Calculated properties

* Cu2GeSe4 (space group I-42m), (101)-oriented surface, t_film = 9.5 Å: GGA-PBE work function 5.24 eV
* BiSbSTe2 (space group R3m), atomically thin sheet, 2 monolayers: r²SCAN+D3(BJ) electron effective mass 0.10 m0